K2Ni3Te4 (Fmmm, #69)
functional: r2SCAN+rVV10
VB1–VB2 splitting: 0.64 eV

CsRb2AgF4 (Cmcm)
functional: DFT (r2SCAN)
VB1–VB2 splitting: 0.00 eV

MgGaAlSe4 (I-4, #82)
functional: r2SCAN+rVV10
VB1–VB2 splitting: 0.00 eV

NaMg4As3 (R-3m, #166)
functional: DFT (r2SCAN)
VB1–VB2 splitting: 0.00 eV

CsRbAs2P (Fmmm, #69)
functional: r2SCAN+rVV10
VB1–VB2 splitting: 0.55 eV

CsPaH2Br8 (P-1, #2)
functional: r2SCAN+rVV10
VB1–VB2 splitting: 0.01 eV

RbInCr2O8 (C2/m, #12)
functional: DFT (r2SCAN)
VB1–VB2 splitting: 0.08 eV

SrAc2H4S2 (I4/mmm, #139)
functional: DFT (r2SCAN)
VB1–VB2 splitting: 0.83 eV

CdZnTe2 (I-42d)
functional: r2SCAN+rVV10
VB1–VB2 splitting: 0.00 eV

W2TeSe3 (P-6m2)
functional: r2SCAN+rVV10
VB1–VB2 splitting: 0.56 eV

KTlGa2Br8 (R-3, #148)
functional: r2SCAN+rVV10
VB1–VB2 splitting: 0.00 eV

(SF3)(BF4) (Pnma, #62)
functional: r2SCAN+rVV10
VB1–VB2 splitting: 0.00 eV

H2S (I41/acd)
functional: r2SCAN+rVV10
VB1–VB2 splitting: 0.00 eV

C44H22F4N4 (P-1)
functional: r2SCAN+rVV10
VB1–VB2 splitting: 0.03 eV

Rb2ZrSeS2 (Cmcm)
functional: r2SCAN+rVV10
VB1–VB2 splitting: 0.28 eV

C14H16N2O6Zn (P-1, #2)
functional: r2SCAN+rVV10
VB1–VB2 splitting: 0.17 eV